{"formula": "melt-quenched amorphous InGaZnO4 (quench rate 3 K/ps)", "case": "O atom (bonded to 1 In, 1 Ga and 1 Zn; 3.48 Å from the defect) at an O vacancy holding one H (charge -1; as H on metal; the missing O was bonded to 2 In and 1 Zn; nearest metals Zn at 1.4 Å, Ga at 1.5 Å, In at 2.4 Å, Zn at 2.9 Å and Zn at 3.5 Å)", "xc": "r²SCAN", "remark": "not checked against measurements; a learned potential made the glass; metals trap two of the electrons, and in HSE06 such forms are almost never as stable as charge +1; without the cell's charged background, about 0.2 eV higher per unit of positive charge; with the core hole its sign may differ", "initial-state O 1s binding-energy shift (relative to its element's mean in the defect-free film) [eV]": 0.48, "initial-state O 1s binding-energy shift (relative to the same atom without the defect) [eV]": 0.18}